Computed values

Formula; Case; Theory; Remark; Result
amorphous Ta61Mg39 oxide; -; r²SCAN with HSE06's shift; a learned potential made the glass; "theoretical Tauc gap 4.875 eV; refractive index (633 nm) 1.995"
amorphous As31Si13Se56; -; r²SCAN+rVV10; a learned potential made the glass; "harmonic vibrational heat capacity per unit mass at 100 K 0.223 J g⁻¹ K⁻¹; harmonic vibrational heat capacity per unit mass at 150 K 0.272 J g⁻¹ K⁻¹; harmonic vibrational heat capacity per unit mass at 200 K 0.299 J g⁻¹ K⁻¹; harmonic vibrational heat capacity per unit mass at 250 K 0.314 J g⁻¹ K⁻¹; harmonic vibrational heat capacity per unit mass at 300 K 0.324 J g⁻¹ K⁻¹; harmonic vibrational heat capacity per unit mass at 400 K 0.335 J g⁻¹ K⁻¹"
a-Al40O60; vacant O site (Va_O), mean over sites; DFT-HSE06; "this method failed its lab check; a learned potential made the glass"; "double donor level (2+/+) above E_v 4.46 eV; double donor level (2+/+) below E_c 1.00 eV; donor level (+/0) above E_v 3.39 eV; donor level (+/0) below E_c 2.07 eV; double acceptor level (-/2-) above E_v 5.04 eV; double acceptor level (-/2-) below E_c 0.42 eV"
a-Mg14.29Al28.57O57.14; Rh atom occupying a Mg site (Rh_Mg), mean over sites; DFT-HSE06; "this method failed its lab check; a learned potential made the glass"; "effective correlation energy U_eff at q = +1 1.79 eV; effective correlation energy U_eff at q = 0 1.33 eV"